Calculated properties

compound  symmetry  method  remark  computed lowest direct band-gap energy E_dir [eV]
C2H2N2O  Pnma, no. 62  rVV10  doubtful: it relaxed to a cell whose proportions differ from the given one's by over 8%  3.683